Simulation summary

Formula	Space group	Case	Functional	Remark	net spin magnetic moment per cell [Bohr magnetons]	Largest local spin magnetic moment μ_spin [Bohr magnetons]
MgZnSiO4	Imma	Sb on the Si site (SbSi), substituted fraction x = 1/4	PBE	doubtful	0.375	0.073
NaCl-type strontium monoselenide	-	neutral Sr vacancy (VSr), simulation box of 32 atoms	PBE	doubtful: the moment doesn't fit the electron count, so bands are partly filled on this k-mesh	1.733	0.154
β-gallium monosulfide	P63/mmc	neutral antisite S on the Ga sublattice (SGa), simulation box of 32 atoms	PBE+D3(BJ)	-	1	0.304
carbon	C2/m	neutral lattice vacancy (VC) (site 1 of 2), simulation box of 36 atoms	SCC-DFTB+LJ (tight binding)	doubtful: the moment doesn't fit the electron count, so bands are partly filled on this k-mesh	0.961	0.205
Hf3ZrO8	P-4m2	Bi on the Hf site (BiHf) (site 1 of 2), 16.7% Bi doping	PBEsol	doubtful	0.372	0.079
KYS2	R-3m	As substituting for S, 25% As	r²SCAN0	doubtful	0.374	0.178
hafnium zirconate	P21	N on the O site (NO) (site 2 of 4), 12.5% N doping	LDA	-	1	0.571
Sc7InN8	C2/m	neutral Sc vacancy (VSc) (site 4 of 4), simulation box of 32 atoms	vdW-DF-cx	doubtful	0.008	0.002